Calculated properties

Q: What does rev-vdW-DF2 give for an ordered monolayer of the carboxylic acid C13H26O2 (R-COOH → RCOO* + H*, R = dodecyl, H* on a surface anion) on unpassivated (110) face of rutile-structured SnO₂ (surface density 3.11 molecules per nm², 2 in each cell) (remark: this kind of calculation missed its lab check; sensitive to the slab's thickness)?
A: The monolayer thickness (from the uncoated surface's top atom to the molecules', not counting H) is 9.8 Å.

Task: estimate the rev-vdW-DF2 result for an ordered monolayer of the sulfonic acid C10H5F17O3S (R-SO3H → RSO3* + ½ H2, R = 1H,1H,2H,2H-perfluorodecyl) on unmodified platinum (111) (surface density 3 molecules per nm², 1 in each cell) (remark: this kind of calculation missed its lab check).
Answer: monolayer thickness (from the uncoated surface's top atom to the molecules', not counting H) 13.2 Å

Q: What does rev-vdW-DF2 give for an ordered monolayer of the phosphonic acid C8H19O3P (R-PO(OH)2 → RPO3H* + H*, R = octyl, H* on a surface anion) on pristine (001) facet of monoclinic-phase ZrO₂ (surface density 2.48 molecules per nm², 2 in each cell) (remark: this kind of calculation missed its lab check; protons moved, so the layer isn't quite the equation's product; includes a rearrangement of the surface)?
A: The monolayer thickness (from the uncoated surface's top atom to the molecules', not counting H) is 6.6 Å.

Q: What does rev-vdW-DF2 give for an ordered monolayer of the sulfonic acid C6H6O3S (R-SO3H → RSO3* + H*, R = phenyl, H* on a surface anion) on clean MgO(100) (surface density 4.55 molecules per nm², 2 in each cell) (remark: this kind of calculation missed its lab check)?
A: The monolayer thickness (from the uncoated surface's top atom to the molecules', not counting H) is 7.0 Å.

Q: What does rev-vdW-DF2 give for an ordered monolayer of the carboxylic acid C19H38O2 (R-COOH → RCOO* + H*, R = octadecyl, H* on a surface anion) on bare rutile TiO2(110) (2.61 molecules per nm², 1 per cell) (remark: this kind of calculation missed its lab check; sensitive to the slab's thickness)?
A: The monolayer thickness (from the uncoated surface's top atom to the molecules', not counting H) is 12.8 Å.

Task: estimate the rev-vdW-DF2 result for an ordered monolayer of the carboxylic acid C13H26O2 (R-COOH → RCOO* + H*, R = dodecyl, H* on a surface anion) on clean RuO₂(110) (surface density 2.55 molecules per nm², 1 in each cell) (remark: this kind of calculation missed its lab check; r2SCAN+rVV10's magnetism here may be an artefact; without spin, though the layer may be magnetic).
Answer: monolayer thickness (from the uncoated surface's top atom to the molecules', not counting H) 8.7 Å

Task: estimate the rev-vdW-DF2 result for an ordered monolayer of the phosphonic acid C12H11O3P (R-PO(OH)2 → RPO3H* + H*, R = biphenyl-4-yl, H* on a surface anion) on clean AlN(101̄0) (surface density 3.24 molecules per nm², 1 in each cell) (remark: this kind of calculation missed its lab check; protons moved, so the layer isn't quite the equation's product).
Answer: monolayer thickness (from the uncoated surface's top atom to the molecules', not counting H) 9.1 Å

Q: What does rev-vdW-DF2 give for an ordered monolayer of the thiol C8H18S (R-SH → RS* + H*, R = octyl, H* on a surface anion) on bare tetragonal SrTiO3(001), TiO2-ended (3.3 molecules per nm², 1 per cell) (remark: this kind of calculation missed its lab check)?
A: The monolayer thickness (from the uncoated surface's top atom to the molecules', not counting H) is 8.6 Å.

Q: What does rev-vdW-DF2 give for an ordered monolayer of the thiol C12H10S (R-SH → RS* + ½ H2, R = biphenyl-4-yl) on unmodified tantalum (110) (surface density 5.21 molecules per nm², 2 in each cell) (remark: this kind of calculation missed its lab check)?
A: The monolayer thickness (from the uncoated surface's top atom to the molecules', not counting H) is 10.4 Å.

Task: estimate the rev-vdW-DF2 result for an ordered monolayer of the alkyne C12H5F17 (R-C≡CH → RCC* + ½ H2, R = 1H,1H,2H,2H-perfluorodecyl) on unmodified gold (111) (surface density 2.75 molecules per nm², 1 in each cell) (remark: this kind of calculation missed its lab check; without the herringbone reconstruction).
Answer: monolayer thickness (from the uncoated surface's top atom to the molecules', not counting H) 11.9 Å

Task: estimate the rev-vdW-DF2 result for an ordered monolayer of the phosphonic acid C6H2F5O3P (R-PO(OH)2 → RPO3H* + H*, R = pentafluorophenyl, H* on a surface anion) on clean α-Al₂O₃(0001) surface (surface density 2.04 molecules per nm², 2 in each cell) (remark: this kind of calculation missed its lab check; protons moved, so the layer isn't quite the equation's product; includes a rearrangement of the surface).
Answer: monolayer thickness (from the uncoated surface's top atom to the molecules', not counting H) 8.5 Å

Task: estimate the rev-vdW-DF2 result for an ordered monolayer of the aminosilane C6H17NSi (O-H* + R-SiMe2(NMe2) → O-SiMe2R* + HNMe2, R = ethyl) on 4H-SiC(0001), with one OH on each top Si atom (3.05 molecules per nm², 1 per cell) (remark: this kind of calculation missed its lab check; on the hexagonally stacked one of this polytype's two terraces).
Answer: monolayer thickness (from the uncoated surface's top atom to the molecules', not counting H) 4.0 Å

Task: estimate the rev-vdW-DF2 result for an ordered monolayer of the sulfonic acid C8H18O3S (R-SO3H → RSO3* + ½ H2, R = octyl) on unmodified iridium (111) (surface density 4.49 molecules per nm², 2 in each cell) (remark: this kind of calculation missed its lab check).
Answer: monolayer thickness (from the uncoated surface's top atom to the molecules', not counting H) 11.2 Å

Q: What does rev-vdW-DF2 give for an ordered monolayer of the thiol C4H10S (R-SH → RS* + ½ H2, R = butyl) on clean ZrN(100) (surface density 3.18 molecules per nm², 1 in each cell) (remark: this kind of calculation missed its lab check)?
A: The monolayer thickness (from the uncoated surface's top atom to the molecules', not counting H) is 4.6 Å.

Task: estimate the rev-vdW-DF2 result for an ordered monolayer of the alkyne C12H5F17 (Si-H* + R-C≡CH → Si-CH=CHR*, R = 1H,1H,2H,2H-perfluorodecyl) on Si(110):H (1 H per topmost Si) (surface density 2.39 molecules per nm², 1 in each cell) (remark: this kind of calculation missed its lab check).
Answer: monolayer thickness (from the uncoated surface's top atom to the molecules', not counting H) 11.5 Å

Q: What does rev-vdW-DF2 give for an ordered monolayer of the phosphonic acid C12H24F3O3P (R-PO(OH)2 → RPO3H* + ½ H2, R = 12,12,12-trifluorododecyl) on unmodified cobalt (0001) (surface density 4.76 molecules per nm², 1 in each cell) (remark: this kind of calculation missed its lab check)?
A: The monolayer thickness (from the uncoated surface's top atom to the molecules', not counting H) is 16.9 Å.